First-principles data

Task: estimate the PET-OMAD-S (machine-learned potential) result for hexagonal BrPTi2 [#187] (-1% (0001) biaxial strain).
Answer: E_strain 1.212 meV atom⁻¹ and mean in-plane stress σ_∥ (positive = tensile) -1.105 GPa